DFT results

Compound, Space group, System, Functional, Remark, Result
ZrO2, Pca21, Ge on Zr's site, r²SCAN with HSE06 band edges, -, lowest stable charge -2 e
Si-terminated TaSi2(10-12) with one Ta atom 3.3 Å below the surface replaced by Mo, -, -, rev-vdW-DF2, -, height of Mo above the clean surface's top atoms -3.35 Å; displacement of Mo from the lattice site 0.05 Å; distance from Mo to the nearest Si 2.56 Å; Bader charge of Mo 0.22 e; largest displacement of a host atom 0.10 Å
reaction CH2NH2* → CHNH2* + H* on Si-terminated ZrSi2(021) (axes c < a < b), -, -, rev-vdW-DF2, this method missed its lab check, activation barrier from the adsorbed reactant 1.21 eV
wz-AlN with a cation-site In concentration of 8.33%, -, "(0001) film, +1% epitaxial strain, one Al44In4N48 SQS supercell, single-domain state", r²SCAN+rVV10, -, clamped-ion piezoelectric constant e33 -0.43 C/m²; internal-strain part of the piezoelectric constant e33 2.05 C/m²; clamped-ion elastic constant C33 442 GPa
ferroelectric orthorhombic hafnium oxide, -, "silicon dopant on a hafnium site, q = -1, S = 1/2, approximately C1 symmetry", HSE, the electron may be partly the host's own, net spin on all the Hf atoms 0.05 electrons; net spin on all the O atoms 0.35 electrons; net spin on all the Si atoms 0.60 electrons
"gaseous (2,4-dimethylpentadienyl)(ethylcyclopentadienyl)ruthenium (Ru(EtCp)(dmpd))", -, "C atom (bonded to 3 C and Ru; C-C 1.42 to 1.50 Å, C-Ru 2.23 Å), in the isolated-molecule limit", r²SCAN on r²SCAN+rVV10 geometries, -, "Bader charge of C (ground state) -0.11 e; Bader charge of C (with the core hole, counting its charge) -1.21 e"
B1-phase AlN with Lu occupying 33.3% of cation sites, -, "σ = 0, single SQS configuration, Al32Lu16N48", r²SCAN, not checked against measurements, lattice constant a 4.344 Å
"Ce-substituted beta-Ga2O3 (C2/m, Ga-site fraction 2.5%, dopant concentration 9.5×10²⁰ cm⁻³)", -, "uncharged dopants in a regular array, each next to 6 oxygen atoms, r2SCAN lattice as before doping, SOC ignored", r²SCAN, "not checked against measurements; dopant states pin the Fermi level, so the carrier count is an estimate", magnetic moment per dopant 0.81 μB; magnetic moment on Ce 0.74 μB; magnetic moment on Ce's neighbors -0.04 μB
isolated slab with 8 metal-atom layers built from bulk ferroelectric Pca21 Hf0.5Zr0.5O2 in the (011) orientation, -, "Ps along c, interleaved Hf and Zr atomic layers, double-sided NH3 adsorption, 3 per side per 37 Å² cell", r²SCAN+rVV10, not checked against measurements; some molecules are loosely bound and turn easily; sensitive to the arrangement of H; the k-mesh can miss a band edge, ionisation energy (polarization's positive face) 3.63 eV; ionisation energy (polarization's negative face) 4.56 eV; electron affinity (polarization's positive face) 0.97 eV; electron affinity (polarization's negative face) 1.90 eV; calculated band gap (counting any surface states) 2.6 eV
Si-terminated hexagonal MoSi2(10-11) with adsorbed CH3C(CH)CH2, -, -, rev-vdW-DF2, -, net Bader charge on the adsorbate -1.27 e; work function change on adsorption (one adsorbate per 1.07 nm²) -0.70 eV; highest harmonic wavenumber of the adsorbate 3023 cm-1
the gas-phase ion-pair formation e⁻ + Ir(thd)(CO)2 → Ir(thd)(CO)⁻ + CO⁺ + e⁻, -, "thd: 2,2,6,6-tetramethyl-3,5-heptanedionato", B2GP-PLYP-D3(BJ)//ωB97X-D3(BJ), not checked against measurements, thermochemical threshold energy at 0 K 15.42 eV
"O-covered Ir(111) (0.25 ML, fcc sites, 2×2)", -, "surface Ir atom (bonded to H and 9 Ir, and to Si of the adsorbate; 1.1 Å below the adsorbate-free surface's top heavy atom; one of 3 alike) beside reacted trisilylamine (split into H4NSi3 (on Ir and O) and 5 × H (on Ir)), adsorption density 0.98 nm⁻²", RPBE ΔSCF on r²SCAN+rVV10 geometries, "its lab check passed, but had no case like this; other products may be lower", "core-level Ir 4f7/2 binding energy (from the Fermi level, calibrated to one measured line) 60.71 eV; core-level Ir 4f7/2 binding-energy shift (relative to the substrate's own line) -0.10 eV"